DFT results

Formula  Symmetry  Functional  Electron effective mass [electron masses]
SnNa₂CSiO₇  P2₁/m, #11  DFT (PBE)  0.61